First-principles data

MnFeAgGe (space group F-43m)
functional: DFT-PBE
DOS near E_F (about ±0.2 eV): 0.469 states/eV per atom
average Fermi velocity: 5.188 10⁵ m/s
spin polarization around the Fermi energy: 8.85 %
largest single-site spin moment (m_max): 3.534 μ_B

PbSnSbCl (space group Amm2, orthorhombic)
functional: TPSS
DOS near E_F (about ±0.2 eV): 0.323 states/eV per atom
average Fermi velocity: 7.077 10⁵ m/s

MnVO3 (space group R-3, rhombohedral), cell parameters taken from MnNiO3
functional: DFT-PBEsol
DOS near E_F (about ±0.2 eV): 0.502 states/eV per atom
spin polarization around the Fermi energy: -6.41 %
largest single-site spin moment (m_max): 3.604 μ_B

ScNbSe4 (space group P-6m2, hexagonal)
functional: r2SCAN+SOC
DOS near E_F (about ±0.2 eV): 0.991 states/eV per atom